Computed values

At the LAK ΔSCF on r2SCAN geometries level, an O atom (of a hydroxyl; neighbours Zn at 2.13 Å (which has 5 O), In at 2.21 Å (5 O), In at 2.49 Å (6 O); H at 0.970 Å; 0.97 Å from the defect) at interstitial H (charge +1; as a hydroxyl; nearest metals Zn at 2.4 Å, Zn at 2.5 Å, In at 2.6 Å, In at 2.8 Å and Ga at 3.3 Å) in a-InGaZnO<sub>4</sub> obtained at a quenching rate of 3 K ps⁻¹ (remark: a learned potential made the glass; without the cell's charged background, about 0.2 eV higher per unit of positive charge) shows a ΔE<sub>B</sub>(O 1s) with respect to the pristine-film O average of 1.70 eV.